Computed values

Crystal	Space group	System	Theory	Remark	Effective mass of electrons [m_0]
Li2BiGaO4	P-3m1	-	DFT (LDA)	-	0.30
La5YO9	R3	(0001) biaxial strain, ε∥ = +3.6%, ε⊥ = 0	DFT (PBEsol)	-	1.14
B6N5P	R32	-	optB86b-vdW	-	0.76
double perovskite Cs2CuBiCl6	Fm-3m	at 4 GPa	GLLB-SC	-	0.38
AlSc3O6	R3	-	DFT (PBE)	doubtful	2.67
TiMoN2O2	C2/m	(010) in-plane biaxial strain of -1%	DFT (PBEsol)	doubtful	1.02
Ga2CS	R3m	-	DFT (LDA)	-	0.31
Rb4SnO4	P-1	uniaxial [100] strain of +1%	DFT (PBE)	-	0.40
Cd5Zn3Se8	Cm	-	DFT (PBE)	-	0.06
CsFeMo2O8	P-3m1	-	SCAN	doubtful	1.38
Ba2SbTaO6	R-3	-	DFT (PBE)	-	0.48
InGa2AlO6	Cm	(010) in-plane biaxial strain of -1%	DFT (PBE)	-	0.25